We ran RPBE ΔSCF on r2SCAN+rVV10 geometries on a Si atom (bonded to 3 H and N, and to Ru of the surface) of intact adsorbed SiH3(NiPr2) on Ru(0001) surface with a 1/4 ML p(2×2) oxygen adlayer in hcp hollow sites (coverage 0.99 per nm²) (remark: not checked against measurements; at best metastable, as a reacted form is lower) and found that its core-level Si 2p3/2 binding-energy shift (relative to Si bonded to 3 H and N in gaseous SiH3(NiPr2), after adding the adsorbate-free surface's work function) is -0.77 eV.

When the germanium–vacancy pair in diamond cubic silicon (Fd-3m) (charge +1, spin 1/2, about Cs symmetry, nucleus: Si with 3 Si at 2.34 to 2.37 Å and 1 Ge at 2.40 Å, 5.99 Å from the atom with the most spin) is calculated with PBEsol on HSE06 geometries (remark: sensitive to the k-mesh), the net spin on the atom (in its Voronoi cell) is 0.036 electrons.

When Ti3AuH3 (Pm-3n) (r2SCAN structure) is calculated with r2SCAN + Boltzmann transport with a constant mean free path (remark: this method missed its lab check), the ordinary weak-field Hall coefficient at 295 K (negative if electron-like) is 3.63 ×10⁻¹⁰ m³/C.

We ran r2SCAN+rVV10 on an inhibitor layer of aniline (bound by aniline → aniline*) on amorphous Al2O3 with a surface F density of 7.2 nm⁻² (1.11 nm² cell) (remark: this method missed its lab check on layers' densities and losses; one more molecule would fit; one patch of a glass that a learned potential made; the slab has a lower form) and found that its saturation coverage (until sites run out or further molecules gain over 0.5 eV less than the first) is 0.9 molecules per nm².

We ran transition-state theory on r2SCAN+rVV10 on a single Mo adatom at a close-packed step, with Ge in every second site of its edge, of Mo(110) (remark: this method missed its lab check on barriers; the adatom is metastable, as it's lower once it enters or rearranges the surface; a lower route may have been missed; the slab's magnetism may be an artefact; the added element's arrangement is assumed; the prefactor is assumed, and may be tenfold off) and found that its rate per path of descending the step by exchange (25 °C) is 4800 s⁻¹, its rate per path of descending the step by exchange (100 °C) is 260000 s⁻¹, its rate per path of descending the step by exchange (250 °C) is 2.5e+07 s⁻¹ and its rate per path of descending the step by exchange (400 °C) is 3.1e+08 s⁻¹.

When gaseous Cu(OMe) (name: methoxocopper) is calculated with ωB97X-D3(BJ), the Cu-O distance is 1.793 Å.

We ran r²SCAN on InP (indium phosphide) (F-43m) (in biaxial tension in (100), equal strains in the plane, free along its normal) and found that its volume change (at 0.8% biaxial strain) is 0.7 %, its volume change (at 2% biaxial strain) is 1.7 %, its volume change (at 4% biaxial strain) is 3.2 %, its volume change (at 6% biaxial strain) is 4.6 %, its volume change (at 8% biaxial strain) is 5.6 % and its volume change (at 10% biaxial strain) is 6.4 %.

When a 2 QL α-In2Se3 film (octahedral sides in, tetrahedral sides out) sheared from AbBcA BaCcB to AbBcA CbAaC stacking order (at -4% biaxial strain, sites lettered from the bottom, anions in capitals) is calculated with optB86b-vdW (remark: not checked against measurements), the 2D elastic constant C11 of one layer is 85.5 N/m and the 2D elastic constant C12 of one layer is 38.7 N/m.

When Be on Hf's site in monoclinic HfO2 (P21/c) (net spin 0 μB at charge 0 and 1 μB at charge -1, in a metastable form at charge -1) is calculated with r²SCAN (remark: it has rearranged away from the named sites; the same atoms are lower as another defect; one charge is never the lowest (negative U); one vibration describes it poorly; from an extrapolated curve; such values missed their lab check), the Huang Rhys factor (charge 0, from the geometry of charge -1) is 26.

We ran GGA-PBEsol on Al-Mo divacancy in Al5Mo (R-3c) (remark: the same calculation in r2SCAN missed its lab check on diffusion in compounds) and found that its effective formation energy (stoichiometric crystal at 300 °C) is 2.07 eV.

When the gas-phase reaction e + Zr(NH2)2 → NH2⁺ + Zr(NH2) + 2e is calculated with ωB97M-V//ωB97X-D3(BJ) (remark: not checked against measurements; a ground state's spin is unsure; spin-contaminated), the thermochemical threshold energy at 0 K is 15.35 eV.

When a carbon interstitial complexed with a fluorine interstitial defect in 4H-silicon carbide (P63mc) (4H polytype, charge -2, spin 1/2, about Cs symmetry, nucleus: Si with 5 C at 1.90 to 1.93 Å, 1.93 Å from the atom with the most spin) is calculated with r2SCAN on HSE06 geometries (remark: the isotropic part lacks core polarization), the isotropic ²⁹Si hyperfine coupling a is 50.5 MHz and the axial ²⁹Si hyperfine coupling b (A∥ = a + 2b) is -3.40 MHz.

When a self-supporting film (orientation (001), thickness 0.75 nm) of TiSi (titanium monosilicide) (Pnma) (12 atomic layers, both faces Si/Ti-terminated and cut 1.13 Å above the next Si/Ti layer, 300 K, current along [010]) is calculated with RPBE on rescaled r2SCAN geometries (remark: not checked against measurements; very sensitive to the Fermi level), the ballistic conductance per width (Fermi level shifted by -0.2 eV) is 5.58 G₀/nm, the ballistic conductance per width (Fermi level shifted by -0.1 eV) is 4.62 G₀/nm, the ballistic conductance per width (Fermi level shifted by +0.1 eV) is 2.85 G₀/nm and the ballistic conductance per width (Fermi level shifted by +0.2 eV) is 3.31 G₀/nm.

When a Zn atom (bonded to 4 O; 3.48 Å from the defect) at interstitial H (charge +1; as a hydroxyl; nearest metals Zn at 2.7 Å, Zn at 2.7 Å, Zn at 2.7 Å, Zn at 3.5 Å and In at 3.8 Å) in amorphous InGaZnO4 of low density (5.24 g/cm³) is calculated with r²SCAN (remark: not checked against measurements; a learned potential made the glass; without the cell's charged background, about 0.2 eV higher per unit of positive charge; with the core hole its sign may differ), the initial-state Zn 1s binding-energy shift (relative to its element's mean in the defect-free film) is -0.01 eV and the initial-state Zn 1s binding-energy shift (relative to the same atom without the defect) is 0.10 eV.

When Mg_In with added H near the a-HfO2/a-In3GaZn2O8 interface (3.2 Å into the amorphous In3GaZn2O8 from interface 1) is calculated with HISS (remark: one site in one model; shallow levels aren't counted), the stable charge with the Fermi level at the VBM of amorphous In3GaZn2O8 is 2 e and the stable charge with the Fermi level at the CBM of amorphous In3GaZn2O8 is 0.00 e.

When anatase TiO2:Ta,N (2 Ta replacing Ti, 2 N replacing O, 8-formula-unit cell) (lowest arrangement found, stress-free, space group P2221, the ideal anatase cell's axes a ≤ b, single domain at 0 K and fixed strain) is calculated with GGA-PBEsol (remark: the same calculation in r2SCAN+rVV10 missed its lab check), the mean static permittivity is 54.5, the static permittivity along a is 67.5, the static permittivity along b is 67.5 and the static permittivity along c is 28.3.

When a Si atom (bonded to 4 O at 1.60 to 1.62 Å; 6.0 Å into the amorphous SiO2 from the interface) in a stack of SiO2 on Si(001) under 1.5% biaxial tension is calculated with HSE (remark: one small model of the interface), the intrinsic-atomic-orbital (IAO) charge of Si (ground state) is 1.86 e.

We ran r2SCAN+rVV10 on a pristine In–O bond near the a-SiO2/a-InGaZnO4 interface (structural model 2) (0.4 Å into the amorphous SiO2 from interface 1, total charge 0, reaction: among the atoms of In-O + H2, a step that breaks H-H and forms In-H and O-H) (remark: one path at one site in one model; not checked against measurements) and found that its energy of the initial state relative to the neutral site alone and H2 in the gas is 0.00 eV and its energy of the final state relative to the neutral site alone and H2 in the gas is 1.36 eV.

When the reaction NH3(g) → NH2* + H* (dissociative adsorption; NH2 goes to the Ga atom and H to the N atom) at two bonded surface atoms (bare Ga and bare N) on clean GaN (10-10) (1.32 nm² cell) is calculated with r2SCAN+rVV10 (remark: a state may be no true minimum), the zero-point correction to the reaction energy (from the separated reactants to the product) is 0.07 eV.

We ran RPBE ΔSCF on r2SCAN+rVV10 geometries on a C atom (bonded to 2 H and 2 C) of intact adsorbed (2,4-dimethylpentadienyl)(ethylcyclopentadienyl)ruthenium on bare W(110) slab (coverage 0.88 per nm²) (remark: its lab check passed, but had no case like this; partly dissociated, with a bond stretched by over 18%) and found that its core-level C 1s binding energy (from the Fermi level, calibrated to one measured line) is 285.03 eV.

We ran r2SCAN+rVV10 on a full inhibitor layer of 1,2,4-triazole (bound by triazole → C2H2N3* + ½ H2) on Cu(111) (clean surface) (1.48 nm² cell, 5.4 molecules per nm²) and found that its mean length of the N-Cu bonds to the surface is 2.02 Å, its mean Bader charge of a molecule's largest adsorbed fragment is -0.59 e and its change in the cell's dipole moment from the uninhibited surface (positive if its positive end points outward) is -0.80 e Å.

We ran GGA-PBEsol on the Ruddlesden-Popper form of Ca2TiO4 ((001) film at 0% biaxial strain, space group Pbca, the ideal Ruddlesden-Popper cell's axes a ≤ b, single domain at 0 K and fixed strain) (remark: the same calculation in r2SCAN+rVV10 missed its lab check) and found that its lowest principal static permittivity is 18.6, its middle principal static permittivity is 78.1 and its highest principal static permittivity is 93.1.

We ran harmonic transition-state theory on RPBE//rev-vdW-DF2 on the reaction SiH3CH3* → CH3* + SiH3* on Si-terminated MnP-type RhSi(011) (axes b < a < c) (remark: the reactant is unbound in this method, so this means little) and found that its log10 of the forward rate constant in s⁻¹ (200 °C) is -7.8, its log10 of the forward rate constant in s⁻¹ (300 °C) is -4.2 and its log10 of the forward rate constant in s⁻¹ (400 °C) is -1.7.

We ran ωB97M-V//ωB97X-D3(BJ) on gaseous GaMe2(iPr) (name: isopropyldimethylgallium) and found that its C 2p share of the orbital emptied by vertical ionization is 67 %, its H 1s share of the orbital emptied by vertical ionization is 15 %, its Ga 4p share of the orbital emptied by vertical ionization is 11 % and its root-mean-square radius of the orbital emptied by vertical ionization is 2.0 Å.

We ran ωB97X-D3(BJ) on gaseous Ge(NMe2)3 (name: tris(dimethylamido)germanium) and found that its zero-point energy is 6.735 eV.

We ran RPBE//rev-vdW-DF2 on the splitting of surface-bound (CH3)2NNH2 into surface-bound N(CH3)2 and NH2 on the nitrogen-terminated (10-11) face of the epsilon phase of TaN and found that its activation barrier from the adsorbed reactant is 0.32 eV and its energy of the transition state relative to the gas-phase reactant is -0.58 eV.

When hydrogen interstitial near the heterointerface of an amorphous Al2O3 film on amorphous SiO2 (1.5 Å into the amorphous SiO2 from interface 2, bonded to 1 O at charge +1, bonded to 1 Al at charge -1) is calculated with HSE (remark: one site in one model; a metastable level; the H stays a proton, with its electrons on the stack's own atoms; this method missed its lab check), the transition level above valence band of amorphous Al2O3 (+1/0) is 5.31 eV, the transition level below conduction band of amorphous Al2O3 (+1/0) is 0.13 eV, the transition level above valence band of amorphous SiO2 (+1/0) is 5.79 eV, the transition level below conduction band of amorphous SiO2 (+1/0) is 1.68 eV, the transition level above valence band of amorphous Al2O3 (0/-1) is 2.71 eV and the transition level below conduction band of amorphous Al2O3 (0/-1) is 2.73 eV.

When niobium incorporated on the zirconium sublattice in ZrO2 (zirconia) (Pca21) is calculated with r²SCAN, the Bader charge of the Nb atom (defect charge +1) is 2.89 e, the Bader charge of the Nb atom (defect charge 0) is 2.54 e and the Bader charge of the Nb atom (defect charge -1) is 2.15 e.

When a Ga atom (bonded to 4 O; 3.32 Å from the defect) at an O vacancy (charge 0; the missing O was bonded to 3 In and 1 Zn; nearest metals In at 1.8 Å, In at 2.0 Å, Zn at 2.1 Å, In at 2.6 Å and Ga at 3.3 Å) in amorphous 2:1:1 indium-gallium-zinc oxide is calculated with r²SCAN (remark: such values missed their lab check; a learned potential made the glass; the sign means little, as η is near 1), the quadrupole coupling C_Q of ⁷¹Ga is 10.3 MHz and the field-gradient asymmetry η is 0.93.

When a carbon dangling bond with three silicon back bonds near the interface between SiO2 and the polar surfaces of 4H-SiC (0.8 Å into the 4H-SiC from interface 2, the C face, (000-1), of 4H-SiC against SiO2, total charge 0, reaction: C-H + H2O → C-OH + H2) is calculated with HSE06 + transition-state theory with a kT/h prefactor (remark: one path at one site in one model; an end point may not be fully relaxed; not checked against measurements), the log10 of the zero-point-corrected reverse rate per second (at 125 °C) is -37.3 and the log10 of the zero-point-corrected reverse rate per second (at 400 °C) is -16.6.

We ran RPBE on coherently strained Fe on Pt(111) (remark: the same calculation in r2SCAN+rVV10 missed its lab check on wetting) and found that its energy per atom to add monolayer 1 from the unstrained bulk metal (negative if it wets) is 0.17 eV, its energy per atom to add monolayer 2 from the unstrained bulk metal is 0.10 eV, its energy per atom to add monolayer 3 from the unstrained bulk metal is 0.18 eV, its change in surface energy from the first monolayer, against the bulk metal is 0.39 J/m², its binding energy per atom of the first monolayer against free atoms (positive if bound) is 4.10 eV and its energy per atom to bury the first monolayer under the substrate's top layer is -0.93 eV.

When the reaction SiF* + H* → HF* + Si* on Si-terminated C54-TiSi2(111) is calculated with rev-vdW-DF2 (remark: not checked against measurements; the surface itself rearranges), the reaction energy (each species adsorbed separately) is 1.30 eV.